{"formula": "first transition state in the aqueous cleavage of the Si-O bond of Si(OH)3-OB(OH)2 (a cluster model of borosilicate glass) by OH⁻ with N(CH3)4⁺", "case": "3 further explicit waters, etchant at 1 mol/L, its parts already together, associative path; at this point: Si-O forms and 2 H transfers", "xc": "ωB97M-V/SMD//B3LYP-D4", "bond order (Wiberg) of the Si–O linkage to the departing fragment": 0.57, "IAO charge on the central Si atom [e]": 1.88, "IAO charge on the leaving O [e]": -0.88, "Si-O WBO (bond being formed)": 0.30}
{"formula": "Co substituting for Ni at the (101) twin boundary in MnP-type NiSi", "case": "most stable site, one solute atom per 1.01 nm²", "xc": "r²SCAN", "shortest Co-Si distance from the solute [Å]": 2.22, "shortest Co-Ni distance from the solute [Å]": 2.61, "Co solute charge from Bader analysis [e]": -0.70, "Voronoi atomic volume of segregated Co [Å^3]": 11.3}
{"formula": "cubic Y2O3", "sg": "Ia-3", "case": "Ca on Y's site next to F on O's site, in its lowest form at each charge", "xc": "HSEsol", "remark": "not checked against measurements", "relaxation volume in charge state +1 with the Fermi level at the valence band maximum [Å^3]": 3.7, "Ω_rel for q = +1 with E_F at the conduction-band minimum [Å^3]": 8.0}
{"formula": "4H-SiC", "sg": "P63mc", "case": "P on C's site next to a vacancy of C, on the hexagonal site of C and the quasi-cubic site of C, net spin 0 μB at charge +1 and 1 μB at charge 0", "xc": "HISS", "remark": "one charge is never the lowest (negative U); such values missed their lab check", "E(q = +1, R_eq of q = 0) − E(q = +1, R_eq of q = +1) [eV]": 0.70, "Huang–Rhys factor on the q = +1 potential energy surface, starting from the q = 0 structure": 17, "effective harmonic phonon energy of the q = +1 potential energy curve in the +1/0 configuration coordinate diagram [meV]": 38, "E(q = 0, R_eq of q = +1) − E(q = 0, R_eq of q = 0) [eV]": 0.57, "Huang–Rhys factor on the q = 0 potential energy surface, starting from the q = +1 structure": 16, "effective harmonic phonon energy of the q = 0 potential energy curve in the +1/0 configuration coordinate diagram [meV]": 31}
{"formula": "HfO2", "sg": "Pca21", "case": "Al on Hf's site next to N on O's site, charge -1, spin 1/2, on the O site with 3 Hf at a mean 2.10 Å, about C1 symmetry, nucleus: N with 1 Al at 1.97 Å and 2 Hf at 2.22 to 2.23 Å, part of the defect and with the most spin", "xc": "DD-PBE0 on HSE06 geometries", "remark": "the electron may be partly the host's own", "¹⁴N isotropic hyperfine coupling constant [MHz]": 21.7, "¹⁴N dipolar HFCC A_dip (A∥ = A_iso + 2A_dip) [MHz]": 37.8, "¹⁴N nuclear quadrupole coupling constant [MHz]": 5.73, "∫(ρ↑ − ρ↓) dV over the atom's Voronoi cell [electrons]": 0.861}
{"formula": "H elimination from adsorbed SiH2Cl2 to adsorbed SiHCl2 on Si-terminated PtSi(011) (lattice axes b < a < c) carrying 15.8 preadsorbed Si/nm²", "case": "1.58 nm² surface supercell", "xc": "RPBE//rev-vdW-DF2", "remark": "the search may have missed a lower arrangement of the layer; the reactant is unbound in this method, so this means little", "activation barrier relative to the adsorbed reactant [eV]": 0.67}
{"formula": "vacant O site near the boundary between non-crystalline HfO2 and non-crystalline SiO2", "case": "5.5 Å deep in a-HfO2, measured from interface 1", "xc": "HSE", "remark": "one site in one model; this method missed its lab check", "Fermi level above the amorphous HfO2 VBM at which charge states +1 and 0 have equal formation energy [eV]": 4.35}
{"formula": "amorphous In-Ga-Zn oxide (In:Ga:Zn = 1:4:1)", "case": "Zn atom (bonded to 4 O; to 5 O without the defect; 2.89 Å from the defect) at interstitial H (charge -1; as a hydroxyl; nearest metals Ga at 2.5 Å, Ga at 2.5 Å, Ga at 2.7 Å, Ga at 2.9 Å and Zn at 2.9 Å)", "xc": "r²SCAN", "remark": "such values missed their lab check; a learned potential made the glass; metals trap two of the electrons, and in HSE06 such forms are almost never as stable as charge +1; includes a lasting rearrangement of the glass", "C_Q(⁶⁷Zn) [MHz]": -16.7, "quadrupolar asymmetry": 0.68}
{"formula": "hydroxylated anatase TiO2(001), with 4.7 terminal OH per nm²", "case": "N atom (bonded to 2 C and Si, and to Ti of the surface) of intact adsorbed SiMe2(NMe2)2, coverage 0.78 per nm²", "xc": "r2SCAN ΔSCF on r2SCAN+rVV10 geometries", "remark": "its lab check passed, but had no case like this; the real surface's full reconstruction is left out; at best metastable, as a reacted form is lower", "N 1s binding energy (referenced to the vacuum level of the adsorbate-free surface, calibrated to one measured line) [eV]": 404.03}
{"formula": "amorphous In-Ga-Zn-O (In:Ga:Zn = 3:1:2)", "case": "Ga atom (bonded to 4 O; 3.75 Å from the defect) at two interstitial H from a split H2 (charge 0; as one H on metal and a hydroxyl; the metals nearest to either H are Zn at 1.6 Å, Zn at 1.9 Å, Ga at 2.3 Å, Zn at 2.5 Å and In at 2.7 Å)", "xc": "LAK on r2SCAN geometries", "remark": "such values missed their lab check; a learned potential made the glass; includes a lasting rearrangement of the glass", "C_Q(⁷¹Ga) [MHz]": 11.4}
{"formula": "zinc-blende Si0.5Ge0.5", "case": "B_Si–V_Si, ordered alloy, charge state 0, Cs symmetry", "xc": "r²SCAN", "remark": "the cell may be too small; may depend on the cell's size and k-points", "average B–Ge bond length over 4 bonds to the defect B [Å]": 2.142, "net integrated spin magnetization [μ_B]": 1}
{"formula": "Ti2N", "sg": "P42/mnm", "case": "Cl_i, a further low-energy site, Cl surrounded by 6 Ti and 2 N, offset 1.77 Å from the closest undisplaced Ti position", "xc": "r2SCAN+rVV10 on rescaled r2SCAN geometries", "remark": "not checked against measurements; the lowest interstitial has a host atom off its site, which may take a high barrier to reach", "energy above the r2SCAN most stable configuration, 6-fold Ti-coordinated Cl with host N shifted from its lattice positions, ZPE not included [eV]": 0.08}